Formula  Space group  Case  Theory  Remark  Result
Ga2MnS2O2  C2  -  PBEsol  not the ground state  largest normal-mode wavenumber at the simulation cell's Brillouin-zone center 589.4 cm⁻¹; excess enthalpy over a mechanical mixture of I-4 MnGa2S4 and I-4 MnGa2O4 34.96 meV per atom
K2PbI4  C2/m  -  PET-OMat-S (machine-learned potential)  -  largest normal-mode wavenumber at the simulation cell's Brillouin-zone center 105.7 cm⁻¹
BiSI  P3m1  -  PET-OMat-S+D3(BJ) (machine-learned potential)  -  largest normal-mode wavenumber at the simulation cell's Brillouin-zone center 242.0 cm⁻¹
Be2Cs2Br3Cl3  P1  -  r²SCAN  -  largest normal-mode wavenumber at the simulation cell's Brillouin-zone center 608.8 cm⁻¹; excess enthalpy over a mechanical mixture of C2/m CsBeCl3 and C2/m CsBeBr3 -2.347 meV per atom
Co2NiMgC  P4/mmm  -  SevenNet-0 (machine-learned potential)  -  largest normal-mode wavenumber at the simulation cell's Brillouin-zone center 519.8 cm⁻¹; excess enthalpy over a mechanical mixture of Pm-3m Co3MgC and Pm-3m Ni3MgC 15.28 meV per atom
Cd5ZnSe2S2Te2  Cm  -  HSE06  -  largest normal-mode wavenumber at the simulation cell's Brillouin-zone center 285.4 cm⁻¹; excess enthalpy over a mechanical mixture of Cm Cd5ZnSe4Te2 and Cm Cd5ZnS4Te2 0.096 meV per atom
Al2Rh2Y  Fmmm  -  PET-MAD-S 1.6 (machine-learned potential)  -  largest normal-mode wavenumber at the simulation cell's Brillouin-zone center 399.0 cm⁻¹
FeC4O4  Ibam  -  rVV10  -  largest normal-mode wavenumber at the simulation cell's Brillouin-zone center 2088 cm⁻¹
SiSeS  I2_12_12_1  -  r²SCAN  -  largest normal-mode wavenumber at the simulation cell's Brillouin-zone center 531.1 cm⁻¹; excess enthalpy over a mechanical mixture of I-42d SiS2 and I-42d SiSe2 7.216 meV per atom
Fe2RuOsP8  C2/m  -  HSE06  -  largest normal-mode wavenumber at the simulation cell's Brillouin-zone center 522.3 cm⁻¹; excess enthalpy over a mechanical mixture of P2/m RuFeP4 and P2/m OsFeP4 -0.779 meV per atom
Al3InP2As2  Cmm2  -  HSE06  -  largest normal-mode wavenumber at the simulation cell's Brillouin-zone center 412.1 cm⁻¹
Be3Fe  P4/mmm  uniaxially strained by +0.8% along [110]  MACE-MPA-0 (machine-learned potential)  not the ground state  largest normal-mode wavenumber at the simulation cell's Brillouin-zone center 574.8 cm⁻¹; elastic strain energy 0.321 meV per atom; longitudinal stress in uniaxial tension (+) or compression (−) 1.551 GPa